Simulation summary

Within HSE06 on r2SCAN geometries, an O atom (bonded to 1 In and 2 Ga; 3.62 Å from the defect) at interstitial H (charge -1; as a hydroxyl; nearest metals In at 2.6 Å, In at 2.7 Å, Ga at 2.8 Å, In at 2.8 Å and In at 3.0 Å) in non-crystalline In-Ga oxide of metal composition In:Ga = 1:1 (remark: such values missed their lab check; a learned potential made the glass; the structure isn't a minimum in HSE06; metals trap two of the electrons, and in HSE06 such forms are almost never as stable as charge +1; includes a lasting rearrangement of the glass) is found to have a C_Q (e²qQ/h) of ¹⁷O of 5.51 MHz.
The band of the bend of SiH bonded to two C and Si (the lower in wavenumber of 2 such; one mode per cell) at the reacting site before the step CH3(g) + H* → CH4(g) (at a surface Si atom) on H-covered 3C-SiC(001)-2×1 (1.5 nm² cell) was studied in r2SCAN+rVV10 (remark: not checked against measurements; less sure, as it couples to atoms that were held), where its integrated IR absorption intensity per cell, polarised along the surface normal equals 0.0 km/mol.
the reactant complex of the gas-phase reaction MoOCl4 + cyclo[OSiH2OSiH2OSiH2OSiH2] → MoO(OSiH2OSiH2OSiH2OSiH2Cl)Cl3 (singlet; second reactant: a molecular model of a siloxane ring of four Si; surface modeled: silica) was studied in r2SCAN-D4//ωB97X-D3(BJ) (remark: not checked against measurements), where its enthalpy minus the summed enthalpies of the isolated reactants, all at 298 K equals -29.7 kJ/mol.
Al(CH₃)₂Cl(ads) → Al(CH₃)₂(ads) + Cl(ads) on the Mo(321) surface was studied in harmonic transition-state theory on r2SCAN+rVV10//rev-vdW-DF2 (remark: the same calculation in rev-vdW-DF2 missed its lab check on barriers; it probably has a faster way to split; no saddle, as the path falls straight to the products), where its base-10 logarithm of the per-site reverse rate constant in s⁻¹ at 300 °C and unit coverages equals 5.8 and its log10 of the reactive sticking coefficient at 300 °C equals 0.0.
An O atom (bonded to 2 In and 1 Zn; 3.77 Å from the defect) at interstitial H (charge +1; as a hydroxyl; nearest metals Ga at 2.4 Å, Ga at 2.7 Å, In at 2.8 Å, Ga at 3.1 Å and Ga at 3.4 Å) in amorphous mixed oxide of indium, gallium and zinc in the atomic proportions 3:2:1 was studied in DFT (r2SCAN) (remark: such values missed their lab check; a learned potential made the glass), where its C_Q (e²qQ/h) of ¹⁷O equals 6.30 MHz and its quadrupolar asymmetry parameter η_Q equals 0.61.
molybdenum impurity at the Σ5 (210)[001] symmetric tilt boundary in fcc iridium (substituting for Ir, 6.05 solute atoms per nm²) was studied in LAK + Landauer transport (remark: the same calculation in r2SCAN missed its lab check on pure metals' clean boundaries; may not be converged), where its solute-induced increase in specific grain boundary resistance equals 0.575 fΩ m², its area-specific resistance equals 1.06 fΩ m², its average electron reflection coefficient equals 68.2 % and its area-normalised Landauer conductance, G/A equals 0.6432 ×10¹⁵ S/m².
Within optB88-vdW//rev-vdW-DF2, Si3H8 adsorbed on Si-terminated NbSi2(10-12) (remark: the same calculation in rev-vdW-DF2 missed its lab check on binding energies; some starts fell apart, so it may be short-lived) is found to have a harmonic ΔG_ads at 200 °C, 10 Pa of 0.28 eV, a harmonic ΔG_ads at 300 °C, 10 Pa of 0.59 eV and a harmonic ΔG_ads at 400 °C, 10 Pa of 0.89 eV.
aqueous [As(C2H4NO2)(OH)2] (seesaw, singlet, ligand bound by 1 amine N and 1 carboxyl O; ligand, in any protonation state: glycinate) was studied in B3LYP-D4/C-PCM with no outer waters, where its oxygen–hydrogen bond length for the most positive hydrogen equals 0.972 angstrom, its zero-point energy correction equals 256.4 kJ/mol and its coordination number of arsenic equals 4.